{"compound": "CaC4O4", "space_group": "I41/amd", "system": "+0.8% uniaxial strain along [100]", "method": "r2SCAN", "elastic strain energy [meV per atom]": 0.212, "stress along the uniaxial loading direction (positive for tension) [GPa]": 0.892}
{"compound": "ZrTiS4", "space_group": "P2/m", "system": "+3% biaxial strain in the (100) plane, other dimensions held", "method": "rev-vdW-DF2", "elastic strain energy [meV per atom]": 18.31, "mean biaxial stress (tension positive) [GPa]": 4.462}
{"compound": "In3Sb2As", "space_group": "I4/mmm", "system": "uniaxial strain ε = +1.6% along [110]", "method": "PET-OMat-S (machine-learned potential)", "elastic strain energy [meV per atom]": 1.918, "stress along the uniaxial loading direction (positive for tension) [GPa]": 1.371}
{"compound": "TbTe", "space_group": "Fm-3m", "system": "+1% biaxial strain in the (110) plane", "method": "MACE-MPA-0 (machine-learned potential)", "elastic strain energy [meV per atom]": 1.603, "mean biaxial stress (tension positive) [GPa]": 0.858}
{"compound": "Al2PAs", "space_group": "R3m", "system": "-2.4% biaxial strain in the (10-10) plane, other dimensions held", "method": "GFN1-xTB (tight binding)", "elastic strain energy [meV per atom]": 13.43, "mean biaxial stress (tension positive) [GPa]": -4.425}
{"compound": "zinc selenide", "space_group": "P4_2/mnm", "system": "(100) in-plane biaxial strain of +1.5%, no out-of-plane cell relaxation", "method": "Stillinger-Weber (force field)", "elastic strain energy [meV per atom]": 6.003, "mean biaxial stress (tension positive) [GPa]": 2.480}
{"compound": "SrCu2O2", "space_group": "I4_1/amd", "system": "-1% (100) biaxial strain", "method": "MACE-MPA-0 (machine-learned potential)", "elastic strain energy [meV per atom]": 1.531, "mean biaxial stress (tension positive) [GPa]": -1.667}
{"compound": "chromium diantimonide", "space_group": "Pnn2", "system": "uniaxial strain ε = +2% along [100]", "method": "PET-OMat-S (machine-learned potential)", "elastic strain energy [meV per atom]": 2.185, "stress along the uniaxial loading direction (positive for tension) [GPa]": 1.484}
{"compound": "Ti4NiRh", "space_group": "P4/mmm", "system": "-3% biaxial strain in the (001) plane", "method": "r2SCAN", "elastic strain energy [meV per atom]": 21.44, "mean biaxial stress (tension positive) [GPa]": -6.880}
{"compound": "Bi2Se3", "space_group": "P31c", "system": "+1% biaxial strain in the (10-10) plane", "method": "PBEsol", "elastic strain energy [meV per atom]": 0.754, "mean biaxial stress (tension positive) [GPa]": 0.436}
{"compound": "Ga3AlSe3S", "space_group": "P3m1", "system": "+1.5% biaxial strain in the (0001) plane, other dimensions held", "method": "rev-vdW-DF2", "elastic strain energy [meV per atom]": 3.382, "mean biaxial stress (tension positive) [GPa]": 1.667}
{"compound": "Ti2Cu3Ag3", "space_group": "Pmm2", "system": "+1.2% biaxial strain in the (001) plane", "method": "MACE-MPA-0 (machine-learned potential)", "elastic strain energy [meV per atom]": 2.474, "mean biaxial stress (tension positive) [GPa]": 2.105}